## perovskite-phase CaTiO3 with 2 indium substituted for titanium and 1 oxygen vacancy for every 8 formula units, energetically preferred among sampled configurations, mechanically free, P1 structure
DD-PBE0 on r2SCAN+rVV10 geometries results
remark: not checked against measurements
calculated energy gap: 4.0 eV

## monoclinic ZrO2 in P21/c, La on Zr's site next to Ta on Zr's site, charge -1, spin 1/2, about C1 symmetry, nucleus: Zr with 7 O at 2.05 to 2.27 Å, 3.41 Å from the atom with the most spin
r2SCAN on HSE06 geometries results
remark: not checked against measurements
quadrupole interaction constant eQV_zz/h for zirconium-91: -23.2 MHz

## wurtzite AlN, complex of an oxygen atom occupying a nitrogen lattice site and a sulfur atom occupying a nitrogen lattice site, charge +1, spin 1/2, about C1 symmetry, nucleus: Al with 4 N at 1.88 to 1.91 Å, 3.25 Å from the atom with the most spin
DFT-HSE06 results
remark: this charge is never the stable one; the isotropic part lacks core polarization
²⁷Al Fermi contact coupling A_iso: 28.8 MHz
²⁷Al anisotropic hyperfine constant b (A∥ = a + 2b): 1.50 MHz

## T-phase (P42/nmc) HfO2 (001) film with 6 layers of metal ions and vacuum on both sides, indexing cell 3.6 Å × 3.6 Å × 5.2 Å, NH3 uptake of 1 per 25 Å² per side
r2SCAN+rVV10 results
remark: not checked against measurements; the film left that phase as it relaxed, and what it became depends on the search
(d_1,2 − d_bulk)/d_bulk for cation planes numbered from the surface (mean over both sides of the slab): 3.3 %
(d_2,3 − d_bulk)/d_bulk for cation planes numbered from the surface (mean over both sides of the slab): 3.3 %
(d_3,4 − d_bulk)/d_bulk for cation planes numbered from the surface (mean over both sides of the slab): 3.1 %

## a-InGaZnO (In:Ga:Zn = 3:2:1), In atom (bonded to 5 O; 3.93 Å from the defect) at an O vacancy (charge 0; the missing O was bonded to 3 In and 1 Ga; nearest metals Ga at 1.6 Å, In at 2.0 Å, In at 2.6 Å, In at 2.6 Å and In at 3.6 Å)
HSE06 on r2SCAN geometries results
remark: such values missed their lab check, which had only other elements; a learned potential made the glass
¹¹⁵In NMR quadrupolar coupling parameter C_Q: -291 MHz

## 3C-CSi in No. 216, sodium atom occupying a carbon lattice site, q = +2, spin 1/2, with off-center relaxation of Na, defects at 1×10²⁶ m⁻³, phonon-electron scattering omitted
PBEsol (partly with r2SCAN force constants) + T-matrix and Boltzmann transport results
remark: the same calculation in r2SCAN missed its lab check on dopants that give free carriers; the defect's scattering is probably a little low; leaves out scattering by the defect's spin or reorientation; from a small supercell, whose images affect the defect strongly; rough, as an atom is too loosely held to be harmonic
average defect scattering rate of 2 THz phonons from the force-constant difference alone: 0.91 ns⁻¹
average defect scattering rate of 3 THz phonons from the force-constant difference alone: 8.2 ns⁻¹
average defect scattering rate of 4 THz phonons from the force-constant difference alone: 190 ns⁻¹
average defect scattering rate of 6 THz phonons from the force-constant difference alone: 140 ns⁻¹
average defect scattering rate of 8 THz phonons from the force-constant difference alone: 150 ns⁻¹
average defect scattering rate of 12 THz phonons from the force-constant difference alone: 150 ns⁻¹

## dissociation step *CHCHCCHCHCHC → *CCHCHCHC + *C2H2 on the (111) facet of Pt
rev-vdW-DF2 results
remark: not checked against measurements
ΔE_rxn (species adsorbed separately): -0.02 eV

## amorphous Ga-Zn mixed oxide with a molar Ga-to-Zn ratio of 1:1, O atom (neighbours Ga at 1.80 Å (which has 4 O), Zn at 1.88 Å (3 O), Zn at 1.93 Å (4 O); 2.96 Å from the defect) at an O vacancy holding one H (charge +1; as H on metal; the missing O was bonded to 2 Ga and 1 Zn; nearest metals Zn at 1.9 Å, Ga at 2.0 Å, Ga at 3.1 Å, Zn at 3.3 Å and Zn at 3.5 Å)
LAK ΔSCF on r2SCAN geometries results
remark: not checked against measurements; a learned potential made the glass; without the cell's charged background, about 0.2 eV higher per unit of positive charge
O 1s BE shift vs. mean O BE of the defect-free film: 0.19 eV

## hydroxyl-covered α-Al2O3(0001) surface bearing 15.3 bridging OH groups nm⁻², reaction O-H* + CoCp(CO)2 → O-Co(CO)2* + CpH (first ligand exchange), cell cross-section 1.37 nm² parallel to the surface
r2SCAN+rVV10 results
remark: this method missed its lab check on barriers; includes a rearrangement after desorption
ΔE‡_overall, largest rise from any state to a subsequent one, desorption step included: 2.66 eV

## Si(100)-(2×1), with one NH2 and one H on each dimer, and every NH2 on the same side of the row, gain peak (mostly the rock of CH3 bonded to N) in the infrared difference spectrum (after less before, reacting groups only, field normal to the surface, 20 cm-1 line width) of the step N-H* + Hf(NEtMe)4 → N-Hf(NEtMe)3* + HNEtMe, 1.2 nm² cell
r2SCAN+rVV10 results
remark: not checked against measurements; the product may have lower forms
height-matched single-line IR intensity gained per simulation cell: 8.9 km/mol

## a shorted capacitor of polar (Pca21) HfO2 (111) between Ru(0001) electrodes, 6 cation planes thick, hcp Ru strained to fit the film, abrupt single-domain model, polarization counted from cubic fluorite, with 1/2 O added and 1/2 H added for each outermost cation at its top interface
PBEsol with a finer k-mesh on r2SCAN+rVV10 geometries results
remark: not checked against measurements
[E(P↑) − E(P↓)]/A: -0.25 J/m^2

## one Sb atom filling a single Ru vacancy 2.1 Å beneath the Al/Ru-terminated (110) facet of RuAl
RPBE on rescaled rev-vdW-DF2 geometries results
remark: the same calculation in rev-vdW-DF2 missed its lab check on pure metals
formation energy of substitutional Sb at the Ru site relative to SbH3(g) − 3/2 H2(g) and Ru(s): 0.19 eV
impurity segregation energy, E(this site) − E(same site type 4.2 Å deep): -0.56 eV